Task: estimate the transition-state theory on r2SCAN+rVV10 result for the reaction O-[C5H13O2Si]* + RuCp2 → O-Ru(C5H5)* + [C5H13O2Si]C5H5 (RuCp2 = bis(cyclopentadienyl)ruthenium) at a full inhibitor layer of trimethoxy(propyl)silane (bound by Si(nPr)(OMe)3 + H* → SiC5H13O2* + CH4O; 2.8 per nm²), less one molecule per cell, on OH-terminated amorphous SiO$_{2}$ (4.1 OH nm⁻²) (1.45 nm² cell, gas at 10 Pa) (remark: not checked against measurements; a higher saddle may lie on the way; from a constrained structure, not a true saddle; one patch of a glass that a learned potential made; the slab has a lower form; with estimated vibrations).
Answer: log10 of the prefactor of the reaction from the adsorbed state in s⁻¹ (250 °C) 11.6 and log10 of the rate constant of the reaction from the adsorbed state in s⁻¹ (250 °C) -24.4